orthorhombic MgMnVB$_{2}$O$_{6}$ (Pnn2) was studied in r2SCAN, where its shear modulus equals 68 GPa and its Young's modulus (Y) equals 177 GPa.

orthorhombic PdPS (Pbcn) was studied in r²SCAN+rVV10, where its shear modulus equals 33 GPa and its Young's modulus (Y) equals 85 GPa.

Within r²SCAN+rVV10, rhombohedral Pb$_{4}$TeF$_{6}$ (R-3m) is found to have a shear modulus of 23 GPa and a Young's modulus (Y) of 62 GPa.

cubic Bi$_{4}$Cu$_{3}$La$_{3}$ (I-43d) was studied in r2SCAN, where its shear modulus equals 44 GPa and its Young's modulus (Y) equals 109 GPa.

Within r2SCAN, orthorhombic HfZnN$_{2}$ (Pna2$_{1}$) is found to have a shear modulus of 51 GPa and a Young's modulus (Y) of 137 GPa.

monoclinic Ta$_{2}$SmLaO$_{8}$ (C2) was studied in r2SCAN, where its shear modulus equals 66 GPa and its Young's modulus (Y) equals 171 GPa.

hexagonal Al$_{3}$ThC$_{3}$ (P6$_{3}$/mmc) was studied in r2SCAN, where its shear modulus equals 132 GPa and its Young's modulus (Y) equals 314 GPa.

Within r²SCAN+U, monoclinic Ta$_{4}$Cu$_{2}$O$_{11}$ (C2/c) (no spin) is found to have a shear modulus of 61.3 GPa and a Young's modulus (Y) of 167 GPa.

orthorhombic HgNa$_{2}$Cl$_{4}$ (Cmmm) was studied in r²SCAN+rVV10, where its shear modulus equals 11 GPa and its Young's modulus (Y) equals 29 GPa.

trigonal TiGa$_{2}$SrN$_{4}$ (P3$_{1}$21) was studied in r2SCAN, where its shear modulus equals 81 GPa and its Young's modulus (Y) equals 207 GPa.

V5B2S2 (Cmce) was studied in PBEsol, where its shear modulus equals 136 GPa and its Young's modulus (Y) equals 338 GPa.

trigonal Ir$_{2}$PtCs$_{2}$Te$_{6}$ (P-31m) was studied in r²SCAN+rVV10, where its shear modulus equals 22 GPa and its Young's modulus (Y) equals 55 GPa.